Al6ON3 (P3m1)
functional: DFT-r2SCAN
volume: 12 Å³/atom

MgAuAs (No. 62)
functional: r²SCAN+rVV10
volume: 19 Å³/atom